First-principles data

According to r2SCAN+rVV10 on rescaled rev-vdW-DF2 geometries, Si in place of one Rh atom 5.2 Å below the Rh(110) surface (remark: the same calculation in rev-vdW-DF2 missed its lab check on pure metals) has an energy to replace one rhodium atom with silicon using the elemental solids as reservoirs of -1.46 eV.
At the PBEsol on r2SCAN geometries level, Be at an Ta site in a-Ta₃₆Si₁₄N₅₀ (averaged over sites) (remark: not checked against measurements; a learned potential made the glass; only 1 site gave a value) shows a substitution energy relative to bulk Be and bulk Ta of 0.68 eV.
At the r2SCAN+rVV10 on rescaled rev-vdW-DF2 geometries level, Ge in place of one Si atom in the top plane of the Si-terminated tetragonal MoSi2(112) surface (remark: the same calculation in rev-vdW-DF2 missed its lab check on pure metals) shows an energy to replace one silicon atom with germanium using the elemental solids as reservoirs of -0.10 eV and an energy of segregation from the corresponding site 4.4 Å deep to this site (negative if favorable) of -0.70 eV.
According to r2SCAN+rVV10 on rescaled rev-vdW-DF2 geometries, substitutional Nb at a top-layer Al site of the Al-terminated RuAl(100) surface (remark: the same calculation in rev-vdW-DF2 missed its lab check on pure metals; run without spin, though it may be magnetic) has an energy to replace one aluminum atom with niobium using the elemental solids as reservoirs of 1.03 eV and an energy of segregation from the corresponding site 5.8 Å deep to this site (negative if favorable) of 1.30 eV.